First-principles data

reaction [Al(C10H13N2O8)(H2O)](aq) ⇌ [Al(C10H12N2O8)]⁻(aq) + H2O + H⁺(aq), ligand, in any protonation state: ethylenediaminetetraacetate / r²SCAN-D4/SMD//B3LYP-D4 with 12 explicit outer waters (remark: the same calculation in ωB97M-V/SMD missed its lab check; the method's mean absolute error on like measurements is 2.6 log units) / pKa at 25 °C 1.9
[MoO2(C6H5O2)2](aq) + H2O ⇌ [MoO2(C6H4O2)(C6H5O2)(H2O)]⁻(aq) + H⁺(aq), ligand, in any protonation state: catecholate / PBE0-D3(BJ)/SMD//B3LYP-D4 with 12 explicit outer waters (remark: the same calculation in ωB97M-V/SMD missed its lab check; the method's mean absolute error on like measurements is 2.2 log units) / pKa at 25 °C 2.7
reaction [Sn(C6H4O2)(H2O)2](aq) ⇌ [Sn(C6H4O2)(OH)]⁻(aq) + H2O + H⁺(aq), ligand, in any protonation state: catecholate / r²SCAN-D4/SMD//B3LYP-D4 with 12 explicit outer waters (remark: the same calculation in ωB97M-V/SMD missed its lab check; the method's mean absolute error on like measurements is 2.6 log units) / pKa at 25 °C 4.6
reaction [Ta(C2H3O2)(OH)5]⁻(aq) ⇌ [TaO(C2H3O2)(OH)4]²⁻(aq) + H⁺(aq), ligand, in any protonation state: acetate / PBE0-D3(BJ)/SMD//B3LYP-D4 with no outer waters and a literature proton hydration energy (remark: the same calculation in ωB97M-V/SMD missed its lab check; the method's mean absolute error on like measurements is 4.1 log units) / pKa at 25 °C 11.6